DFT results

Rb2OsBr2Cl4 (Fmmm) by r²SCAN+rVV10 => hole mass parallel to the c-axis 1.4 m0, hole effective mass along the b axis 1.6 m0
C15H12Cl2N2O2 (P-1, triclinic) by r²SCAN+rVV10 shifted to the HSE06 gap => static refractive index n(0) 1.88, clamped-ion dielectric permittivity ε(∞) 3.55, n(589 nm) 1.99, long-wavelength birefringence 0.635, birefringence at 589 nm 0.812, constringence 9.5
KTlCdBr6 (P312, trigonal) by r²SCAN+rVV10 => energy separation between the two highest valence bands 0.00 eV
La3Ni4Zn4 (Immm, orthorhombic) by r²SCAN => Ni–Zn nearest-neighbor distance 2.51 angstrom, La–Ni nearest-neighbor distance 2.93 angstrom
Ba4Se (Pm-3m) by r²SCAN+rVV10 => principal component of the electric field gradient at the selenium site 0.00 ×10²¹ V/m²
LaRuGe3 (I4mm, tetragonal) by r²SCAN => average partial charge on lanthanum by Bader partitioning 1.56 e, average partial charge on ruthenium by Bader partitioning -0.79 e, average partial charge on germanium by Bader partitioning -0.26 e
Zr2SnSiTe2 (P-4m2, tetragonal) by r²SCAN => elastic stiffness C11 168 GPa, elastic stiffness C12 61.7 GPa, elastic stiffness C13 64.2 GPa, elastic stiffness C33 113 GPa, elastic stiffness C44 65.0 GPa, elastic stiffness C66 89.2 GPa
half-Heusler ScPdSb (F-43m, cubic) by r²SCAN => volume per atom 21.3 Å3/atom
Hf6N (P-31m) by r²SCAN => elastic stiffness C11 238 GPa, elastic stiffness C12 77.8 GPa, elastic stiffness C13 80.0 GPa, elastic stiffness C33 246 GPa, elastic stiffness C44 76.7 GPa, elastic stiffness C15 6.6 GPa
Ba2TeS (Pmmn) by r²SCAN + spin-orbit coupling => VB spin splitting 0.00 meV, valence-band spin-splitting strength αv 0.00 eV Å, spin-splitting energy ΔE (CB) 0.00 meV, linear spin-splitting coefficient of the conduction band 0.00 eV Å
PuIr4B4 (P42/n, tetragonal) by r²SCAN => Pu 6d projected DOS at the Fermi level (states/eV per Pu atom) 0.22, Pu 5f projected DOS at the Fermi level (states/eV per Pu atom) 0.71, Ir 5d projected DOS at the Fermi level (states/eV per Ir atom) 0.28, B 2p projected DOS at the Fermi level (states/eV per B atom) 0.079
LaY4P5 (Immm, orthorhombic) by r²SCAN => optical dielectric constant (real part, 633 nm) 8.1, absorptive part ε2 of the complex permittivity for 633 nm light 9.6